Calculated properties

compound & symmetry & case & functional & remark & result \\
\hline
Ca3InO & Pm-3m & (100) surface & DFT-r2SCAN & on the Ca2O side of (100), N next to Ca, H to Ca and O & DFT-r2SCAN reaction barrier for NH3 dissociation from the adsorbed molecular precursor 0.60 eV; energy of the NH3 dissociation transition state with the r2SCAN functional -0.018 eV \\
CrSi2-type niobium digermanide (11-21) surface & - & - & DFT-r2SCAN & on (11−21), next to Nb & DFT-r2SCAN reaction barrier for NH3 dissociation from the adsorbed molecular precursor 1.35 eV; dissociative adsorption barrier of gas-phase NH3 (r2SCAN) 0.02 eV; energy of the NH3 dissociation transition state with the r2SCAN functional 0.016 eV \\
Mo2As3P & Cm & (20-1) surface & DFT-r2SCAN & on the second side of (20−1), N next to P, H to As & DFT-r2SCAN reaction barrier for NH3 dissociation from the adsorbed molecular precursor 1.11 eV; dissociative adsorption barrier of gas-phase NH3 (r2SCAN) 0.35 eV; E_ads(dissociated NH3, adjacent fragments, r2SCAN) -0.06 eV; energy of the NH3 dissociation transition state with the r2SCAN functional 0.35 eV \\
Zr2Zn3Al (0001) surface & R-3m, rhombohedral & - & DFT-r2SCAN & on the Zr side of (0001), next to Zr & DFT-r2SCAN reaction barrier for NH3 dissociation from the adsorbed molecular precursor 0.93 eV; energy of the NH3 dissociation transition state with the r2SCAN functional -0.165 eV \\
Dy2Mn12P7 & P-6 & (10-10) surface & DFT-r2SCAN & on the Mn2P side of (10−10), next to Mn & DFT-r2SCAN reaction barrier for NH3 dissociation from the adsorbed molecular precursor 0.70 eV; E_ads(dissociated NH3, adjacent fragments, r2SCAN) -2.23 eV; energy of the NH3 dissociation transition state with the r2SCAN functional -0.347 eV \\
LaBi2 (021) surface & Cmcm, orthorhombic & - & DFT-r2SCAN & on (021), N next to La, H to Bi and La & DFT-r2SCAN reaction barrier for NH3 dissociation from the adsorbed molecular precursor 1.74 eV; dissociative adsorption barrier of gas-phase NH3 (r2SCAN) 0.88 eV; energy of the NH3 dissociation transition state with the r2SCAN functional 0.883 eV \\
LaZn3Ge (110) surface & Cmcm, orthorhombic & - & DFT-r2SCAN & on (110), N next to La, H to La and Zn & DFT-r2SCAN reaction barrier for NH3 dissociation from the adsorbed molecular precursor 1.18 eV; dissociative adsorption barrier of gas-phase NH3 (r2SCAN) 0.34 eV; energy of the NH3 dissociation transition state with the r2SCAN functional 0.339 eV \\
Dy3Co3Zn (021) surface & Cmcm, orthorhombic & - & DFT-r2SCAN & on (021), N next to Co and Dy, H to Co & DFT-r2SCAN reaction barrier for NH3 dissociation from the adsorbed molecular precursor 0.61 eV; energy of the NH3 dissociation transition state with the r2SCAN functional -0.378 eV \\
Sc6As2S (310) surface & C2/m, monoclinic & - & DFT-r2SCAN & on (310), next to Sc & DFT-r2SCAN reaction barrier for NH3 dissociation from the adsorbed molecular precursor 0.73 eV; E_ads(dissociated NH3, adjacent fragments, r2SCAN) -2.49 eV; energy of the NH3 dissociation transition state with the r2SCAN functional -0.256 eV \\
Dy5SiS5 (010) surface & C2/m, monoclinic & - & DFT-r2SCAN & on (010), N next to Dy, H to Dy and Si & DFT-r2SCAN reaction barrier for NH3 dissociation from the adsorbed molecular precursor 1.09 eV; dissociative adsorption barrier of gas-phase NH3 (r2SCAN) 0.03 eV; E_ads(dissociated NH3, adjacent fragments, r2SCAN) -0.53 eV; energy of the NH3 dissociation transition state with the r2SCAN functional 0.033 eV \\
Ba2AlGe2 (010) surface & Ibam, orthorhombic & - & DFT-r2SCAN & on (010), N next to Ba, H to Ba and Ge & DFT-r2SCAN reaction barrier for NH3 dissociation from the adsorbed molecular precursor 1.05 eV; dissociative adsorption barrier of gas-phase NH3 (r2SCAN) 0.48 eV; energy of the NH3 dissociation transition state with the r2SCAN functional 0.476 eV \\
BaAl2Si2 (001) surface & Pnma, orthorhombic & - & DFT-r2SCAN & on (001), N next to Al, H to Si & DFT-r2SCAN reaction barrier for NH3 dissociation from the adsorbed molecular precursor 0.79 eV; dissociative adsorption barrier of gas-phase NH3 (r2SCAN) 0.11 eV; energy of the NH3 dissociation transition state with the r2SCAN functional 0.11 eV \\